Calculations on an La_Zr + V_O complex at the (010)-plane 180° domain wall in Pca2₁ orthorhombic ZrO2 (no sign change of the tetragonal X_2⁻ mode, polar layers in register, net charge +1, defect at fractional positions (0, 0, 0) and (-0.25, -0.25, 0.25) of the nonpolar parent, O site with CN = 3, wall area 54 Å² per defect, wall migration by the shift-inside path (O stays in its cation tetrahedron)) with HSE06 on r2SCAN+rVV10 geometries (remark: not checked against measurements) yield an activation energy for motion of an equal area of pristine domain wall of 0.041 eV.

With scalar-relativistic LDA, we obtain for a single gas-phase pair of neutral Br and La atoms (head-on impact, CM-frame energies, lowest electronic state obtained) (remark: not checked against measurements) a minimum approach distance at an energy of 1 eV of 1.933 angstrom, a minimum approach distance at an energy of 3 eV of 1.874 angstrom, a minimum approach distance at an energy of 10 eV of 1.731 angstrom, a minimum approach distance at an energy of 30 eV of 1.518 angstrom, a minimum approach distance at an energy of 100 eV of 1.220 angstrom and a minimum approach distance at an energy of 300 eV of 0.939 angstrom.

Calculations on tetragonal (P42/nmc) ZrO2:La with La at a cation-site fraction of 6.25% and compensating V_O at an O-site fraction of 1.56% (film constrained in plane to the (001) net of the polar phase, biaxially strained by 0%, own lowest-energy orientation, alloy modeled by one Zr30La2O63 SQS) with r2SCAN+rVV10 (remark: not checked against measurements) yield a theoretical band-gap energy (counting any defect levels) of 4.38 eV.

With r²SCAN, we obtain for F replacing O neighboring an interstitial H atom in alpha-quartz silicon(IV) oxide (charge 0, C1 symmetry, local vibrational mode: the highest of 4, mainly a stretch of Si-H) a change in harmonic wavenumber upon deuteration at the defect's H site of -708.9 cm⁻¹, a harmonic H/D frequency ratio with the defect's H replaced by D of 1.393 and a ²⁸Si→³⁰Si isotope shift of the harmonic frequency for one Si atom 1.44 Å from the defect's H of -2.4 cm⁻¹.

With RPBE//rev-vdW-DF2, we obtain for the reaction MoI* → Mo* + I* on Mo(110) (remark: this method puts whole depositions too far uphill) a reaction energy E_rxn, non-interacting separate adsorbates of -0.15 eV.

Calculations on the reaction Cu(hfac)2 → Cu(hfac)* + hfac* (Cu(hfac)2 = bis(hexafluoroacetylacetonato)copper) on bare Cu(111) (1.48 nm² cell) with r2SCAN+rVV10 (remark: this method missed its lab check on barriers) yield a transition-state level, with the zero of energy at the separated reactants of -1.86 eV and a largest barrier from a minimum on the path itself of 0.15 eV.

With RPBE on r2SCAN geometries, we obtain for In replacing Si in orthorhombic nickel monosilicide (NiSi) (Pnma) (chemical potentials bounded by the elemental phases or spontaneous vacancy formation, competing compounds not considered) (remark: not checked against measurements) an E_sol(In), Ni-rich, μ_In = E_bulk(In) of 0.41 eV and an E_sol(In), Si-rich, μ_In = E_bulk(In) of 1.33 eV.

With PBEsol on HSE06 geometries, we obtain for a C dangling bond (backed by three Si, a C adatom on the hollow site) (charge 0; spin moment 1 μB; 0.4 Å into the amorphous SiO2 from the interface at the Si face (0001) of 4H-SiC; nearest its centre are C at 0.0 Å, Si at 2.0 Å and Si at 2.0 Å) in a stack of model 4 of SiO2 on polar 4H-SiC surfaces (remark: atoms' shifts narrowly missed their lab check; one small model of the interface) a defect-induced C 1s BE shift in the initial-state approximation (one atom, 0.0 Å from the defect center) of 0.65 eV, a defect-induced Si 2p core-level binding energy shift (initial-state approximation, mean of 3 atoms at 2.0 Å from the defect centre) of 0.01 eV, a defect-induced C 1s core-level binding energy shift (initial-state approximation, mean of 3 atoms at 2.6 Å from the defect centre) of 0.13 eV, a defect-induced O 1s core-level binding energy shift (initial-state approximation, mean of 2 atoms at 3.2 Å from the defect centre) of -0.07 eV, a defect-induced initial-state O 1s binding-energy shift for one atom 3.6 Å from the defect center (lower-valued of 2 site types at that distance) of -0.15 eV and an initial-state ΔBE(O 1s) due to the defect (avg. of 2 atoms, higher ΔBE of 2 site types 3.6 Å from defect center) of -0.06 eV.

Calculations on a Te substitutional neighboring an interstitial F atom in elemental silicon-I (lowest-energy structure taken separately for each charge) with DD-r2SCAN yield a relaxation volume ΔV_rel of the 0 charge state of 20.1 Å3.

With r²SCAN, we obtain for an In vacancy in monoclinic indium gallium zinc oxide (InGaZnO4) (P2/m) (ordered Ga/Zn rows, defect charge -3, site: In, nearest neighbors: 6 × O at 2.15–2.21 Å) (remark: such values missed their lab check) an O 1s core-electron binding energy shift ΔCEBE referenced to defect-free bulk (initial-state model, mean of 2 atoms at a distance of 2.4 Å from the defect centre) of -1.94 eV, an O 1s core-electron binding energy shift ΔCEBE referenced to defect-free bulk (initial-state model, mean of 4 atoms at a distance of 2.5 Å from the defect centre) of -1.71 eV and an O 1s core-electron binding energy shift ΔCEBE referenced to defect-free bulk (initial-state model, mean of 2 atoms at a distance of 3.3 Å from the defect centre) of -0.78 eV.

With DD-r2SCAN, we obtain for Ag on Ti's site in rutile TiO2 (P42/mnm) (net spin 0 μB at charge -1 and 1 μB at charge -2, in a metastable form at charge -2) (remark: the spin is unsure; a lower electronic state was found; depends on the cell's size; such values missed their lab check) an emission bandwidth at 0 K for electron capture by a center of charge -1 of 0.54 eV.

Calculations on the gas-phase protolysis Rh(cod)Cp + HI → Rh(cod)I + CpH (cod: 1,5-cyclooctadiene) with PW6B95-D3(BJ)//ωB97X-D3(BJ) (remark: the same calculation in ωB97M-V missed its lab check on activation energies; the saddle lies below the separated products) yield an enthalpy of activation at 298 K (singlet pathway, from separated reactants) of 42.3 kJ/mol.

Calculations on Ru(CH2CHCHCH2)(CO)2(ads) → Ru(CH2CHCHCH2)(CO)(ads) + CO(ads) on Ru(0001) with r2SCAN+rVV10//rev-vdW-DF2 (remark: the same calculation in rev-vdW-DF2 missed its lab check) yield a reaction barrier measured from the adsorbed reactant of 0.38 eV.

Calculations on the gas-phase reaction Nb(NEtMe)5 → Nb(NHMe)(NEtMe)4 + C2H4 with transition-state theory on ωB97M-V//PBE0-D3(BJ) (remark: not checked against measurements) yield a log10 of the high-pressure-limit unimolecular rate constant k∞ in s⁻¹ at 200 °C of -19.1, a log10 of the high-pressure-limit unimolecular rate constant k∞ in s⁻¹ at 300 °C of -13.3 and a log10 of the high-pressure-limit unimolecular rate constant k∞ in s⁻¹ at 400 °C of -9.3.

With PBEsol on rescaled r2SCAN geometries, we obtain for a free-standing 1.91 nm thick (100) film of TiN (Fm-3m) (9 atomic layers, 300 K, current along [011]) (remark: not checked against measurements) a ballistic electrical conductance per unit width with a rigid -0.2 eV shift of the Fermi level of 26.9 G₀/nm, a ballistic electrical conductance per unit width with a rigid -0.1 eV shift of the Fermi level of 28.4 G₀/nm, a ballistic electrical conductance per unit width with a rigid +0.1 eV shift of the Fermi level of 30.1 G₀/nm and a ballistic electrical conductance per unit width with a rigid +0.2 eV shift of the Fermi level of 31.8 G₀/nm.

Calculations on the Σ7 (321)[-111] symmetric tilt grain boundary in rock-salt ZrN with r2SCAN + Landauer transport (remark: this method missed its lab check on pure metals' clean boundaries; may not be converged) yield a RA of 1.16 fΩ m², a mean electron reflection probability of 56.9 % and a Landauer conductance divided by cross-sectional area of 0.4899 ×10¹⁵ S/m².